{"compound": "CaSc2O4", "space_group": "Pnma", "method": "the RPA on formation and cohesion (on r2SCAN's orbitals)", "formation energy from exact exchange plus RPA correlation (EXX+RPA) [eV atom⁻¹]": -3.71, "E_coh (RPA) [eV atom⁻¹]": 6.46}